DFT results

CCSD(T)//ωB97X-D3(BJ) run on electron-impact dissociative attachment of RhBr(CO)3 gas forming Rh(CO)3 and Br⁻ (remark: not checked against measurements) finished: thermochemical threshold at 0 K = 0.00 eV
r2SCAN-D4//ωB97X-D3(BJ) run on gas-phase ion-pair formation e⁻ + WF6(SMe2) → WF5(SMe2)⁺ + F⁻ + e⁻ (remark: not checked against measurements) finished: thermochemical threshold at 0 K = 8.56 eV
B2GP-PLYP-D3(BJ)//ωB97X-D3(BJ) run on the gas-phase dissociative electron attachment e⁻ + PdH(acac) → PdH + acac⁻, acac: acetylacetonato (remark: not checked against measurements) finished: thermochemical threshold at 0 K = -0.10 eV
PBE0-D3(BJ)//ωB97X-D3(BJ) run on gas-phase electron-impact dissociative ionization CF3CH2CHF2 + e⁻ → F⁺ + CF3CH2CHF + 2e⁻, parent molecule: 1,1,1,3,3-pentafluoropropane finished: thermochemical threshold at 0 K = 22.37 eV
CCSD(T)//ωB97X-D3(BJ) run on gas-phase ion-pair formation e⁻ + Ir(allyl) → Ir⁻ + allyl⁺ + e⁻ (remark: not checked against measurements; some of this molecule's thresholds have a large triples correction; includes a large, rough spin-orbit shift) finished: thermochemical threshold at 0 K = 9.71 eV
ωB97M-V//ωB97X-D3(BJ) run on gas-phase dissociative ionization e⁻ + Y(EtCp)2 → Y(EtCp) + EtCp⁺ + 2 e⁻ (remark: not checked against measurements; a ground state's spin is unsure) finished: thermochemical threshold at 0 K = 11.99 eV
PBE0-D3(BJ)//ωB97X-D3(BJ) run on gas-phase ion-pair formation e⁻ + Rh(allyl)(CO)3 → Rh(allyl)(CO)2⁻ + CO⁺ + e⁻ (remark: not checked against measurements) finished: thermochemical threshold at 0 K = 14.02 eV
B2GP-PLYP-D3(BJ)//ωB97X-D3(BJ) run on gas-phase electron-impact dissociative ionization CuH2 + e⁻ → H⁺ + CuH + 2e⁻ (remark: not checked against measurements) finished: thermochemical threshold at 0 K = 14.17 eV
B2GP-PLYP-D3(BJ)//ωB97X-D3(BJ) run on the gas-phase ion-pair formation e⁻ + TiCl3(O2CH) → TiCl3⁻ + O2CH⁺ (rearranged) + e⁻ (remark: not checked against measurements) finished: thermochemical threshold at 0 K = 9.66 eV
B2GP-PLYP-D3(BJ)//ωB97X-D3(BJ) run on gas-phase dissociative ionization e⁻ + GeH3(NHMe) → GeH3⁺ + NHMe + 2 e⁻ (remark: not checked against measurements) finished: thermochemical threshold at 0 K = 11.19 eV
ωB97M-V//ωB97X-D3(BJ) run on the gas-phase dissociative ionization e⁻ + CHCl2Br → CHCl2 + Br⁺ + 2 e⁻ finished: thermochemical threshold at 0 K = 14.15 eV
B2GP-PLYP-D3(BJ)//ωB97X-D3(BJ) run on formation of the ZrCl2(OAc)⁺/Cl⁻ ion pair in electron collisions with free ZrCl3(OAc) molecules (remark: not checked against measurements) finished: thermochemical threshold at 0 K = 7.97 eV
r2SCAN-D4//ωB97X-D3(BJ) run on gas-phase negative ion formation via e⁻ + CoClBr2 → CoClBr⁻ + Br (remark: not checked against measurements) finished: thermochemical threshold at 0 K = -0.50 eV
ωB97M-V//ωB97X-D3(BJ) run on gas-phase dissociative ionization e⁻ + GeH3(vinyl) → GeH3 + C2H3⁺ + 2 e⁻ (remark: not checked against measurements) finished: thermochemical threshold at 0 K = 12.08 eV
ωB97M-V//ωB97X-D3(BJ) run on gas-phase electron-impact dissociative ionization RuClBr + e⁻ → Cl⁺ + RuBr + 2e⁻ (remark: not checked against measurements) finished: thermochemical threshold at 0 K = 16.71 eV
B2GP-PLYP-D3(BJ)//ωB97X-D3(BJ) run on the gas-phase dissociative electron attachment e⁻ + InH2I → InH2 + I⁻ (remark: not checked against measurements) finished: thermochemical threshold at 0 K = 0.19 eV